{"compound": "dehydrated amorphous SiO₂ with strained, exposed Si sites and 1.4 free OH/nm²", "system": "C atom (bonded to O and 2 C; one of 2 alike) of intact adsorbed acetylacetone (enol), adsorption density 0.69 nm⁻²", "method": "PBEsol ΔSCF on r2SCAN+rVV10 geometries", "remark": "not checked against measurements; one small patch, and a learned potential made the glass; the surface is metastable, as it has a lower form; at best metastable, as a reacted form is lower; less sure, as electrons probably drifted into a level that the hole pulls down", "C 1s core-level shift (CLS) vs. C bonded to O and 2 C in gas-phase Hacac (C–O 1.25 Å, C–C 1.43–1.50 Å) [eV]": 0.86}
{"compound": "hydroxylated monoclinic HfO2(-111), with 2.3 terminal OH, 2.3 bridging OH and 2.3 H2O per nm²", "system": "C atom (bonded to 3 H and N; one of 8 alike) of intact adsorbed Hf(NMe2)4, coverage 0.76 per nm²", "method": "PBEsol ΔSCF on r2SCAN+rVV10 geometries", "remark": "not checked against measurements; at best metastable, as a reacted form is lower; a bond of the surface opens", "carbon 1s core-electron binding-energy shift relative to C bonded to 3 H and N in gaseous Hf(NMe2)4, averaged over 8 such atoms [eV]": -0.89}